{"formula": "Fm-3m CaF2(110) on Pbam Ca2SnO4(101), fit 2", "xc": "r2SCAN+rVV10", "ideal work of separation [J/m²]": 1.18, "shortest film–substrate distance [Å]": 2.18, "potential step due to the interface dipole [eV]": -0.0559}
{"formula": "cubic NaF (100) on top of orthorhombic K2S3 (010)", "xc": "r2SCAN+rVV10", "ideal work of separation [J/m²]": 0.353, "shortest film–substrate distance [Å]": 2.63, "potential step due to the interface dipole [eV]": 0.644}
{"formula": "AlxGa1−xN (x = 0.1875)/InxGa1−xN (x = 0.25) interface (substrate: GaN(10−10))", "xc": "HSE06+SOC", "CBO (In0.25Ga0.75N − Al0.1875Ga0.8125N) [eV]": -0.761, "calculated energy gap of Al0.1875Ga0.8125N [eV]": 3.50, "calculated energy gap of In0.25Ga0.75N [eV]": 2.43}
{"formula": "cubic ZnS (110)/tetragonal Ga2Te5 (121) interface", "xc": "r2SCAN+rVV10 with HSE06 band edges", "VBO (ZnS − Ga2Te5) [eV]": -0.872, "CBO (ZnS − Ga2Te5) [eV]": 1.04}
{"formula": "YCuIn", "sg": "P-62m", "xc": "DFT-r2SCAN", "shear modulus [GPa]": 45, "elastic modulus (E) [GPa]": 114}
{"formula": "cubic BaF2 (110) on top of cubic BAs (110)", "xc": "r2SCAN+rVV10", "ideal work of separation [J/m²]": 0.226, "shortest film–substrate distance [Å]": 3.22, "potential step due to the interface dipole [eV]": -0.419}
{"formula": "Na3CuTa4O12", "sg": "P-4m2", "xc": "DFT-r2SCAN", "ρ [g cm⁻³]": 7.63, "energy above the convex hull of competing phases [meV per atom]": 37, "crystal binding energy relative to isolated atoms [eV/atom]": 6.38}
{"formula": "Mg2Zn2InNS4", "sg": "Pca21", "xc": "DFT-r2SCAN", "ρ [g cm⁻³]": 3.68, "energy above the convex hull of competing phases [meV per atom]": 39, "crystal binding energy relative to isolated atoms [eV/atom]": 3.58}
{"formula": "trigonal TiTe2 (0001) on top of rhombohedral YOF (0001)", "xc": "r2SCAN+rVV10", "shortest film–substrate distance [Å]": 3.43, "potential step due to the interface dipole [eV]": -0.214}
{"formula": "CoSi2 on InAs(001)", "xc": "r2SCAN with HSE06 band edges", "remark": "this method failed a lab check: a barrier's change between two contacts on one III–V crystal; this method failed a lab check: a barrier's change between two nitrides or other such compounds on Si or Ge", "Schottky barrier Φ_n [eV]": -0.158, "Schottky barrier Φ_p [eV]": 0.407}
{"formula": "P63/mmc V2AlC(0001) on P63/m Si3N4(10-10), fit 2", "xc": "r2SCAN+rVV10 with HSE06 band edges", "remark": "this method failed a lab check: a barrier's change between two metals on one substrate", "Schottky barrier Φ_n [eV]": 3.09, "Schottky barrier Φ_p [eV]": 2.70}
{"formula": "HfTaC2", "sg": "P63/mmc", "xc": "DFT-r2SCAN", "V/N [Å³ per atom]": 11.7}